DFT results

PtPd3 (space group No. 139) by RPA@r2SCAN → ΔE relative to Pm-3m 4.13 meV atom⁻¹
RhPt3 (space group No. 47) by DFT-HSE06 (remark: doubtful: it includes the strain energy of another functional's geometry) → ΔE relative to Pm-3m -13.44 meV atom⁻¹